crystal	symmetry	system	method	remark	highest optical phonon frequency at Γ [1/cm]
Mg2ZrCu	I4/mmm	-	EAM (force field)	without LO-TO splitting	325
B2 NiMn	-	uniaxial strain ∥ [111]: +4.5%, transverse dimensions constant	HSE06	without LO-TO splitting	250
ordered Mg0.2Zn0.8S0.2Te0.8	No. 82	-	PBE0-1/3	without LO-TO splitting	281
ordered PbHf0.5Ti0.5O3	No. 44	-	PBEsol	without LO-TO splitting	789
Al4BSb5	No. 44	-	r2SCAN	without LO-TO splitting	523
TiNiIrAl	No. 216	external pressure of 8 GPa	SevenNet-l3i5 (machine-learned potential)	without LO-TO splitting	277
CaMnRhP2	I-4m2	-0.5% uniaxial strain along [100]	MACE-MPA-0 (machine-learned potential)	without LO-TO splitting	323
Sr3PbSe4	P4/mmm	+1% biaxial strain in the (001) plane	r2SCAN	without LO-TO splitting	161